Calculated properties

PtTiZr [P4/nmm, no. 129]; PET-OMat-S (machine-learned potential); frequency of the lowest Γ-point optical mode (negative values denote imaginary frequencies) 68.57 cm-1